Compound & Space group & Theory & Remark & Energy of mixing ΔE$_{mix}$ (reference states: Sc$_3$CdC and Sc$_3$MgC, both in space group Pm$\bar{3}$m) [meV/atom] \\
\hline
ordered Sc$_3$Mg$_{0.5}$Cd$_{0.5}$C & Fm$\bar{3}$m, #225 & GGA-PBE & doubtful: it includes the strain energy of another functional's geometry & 5.264 \\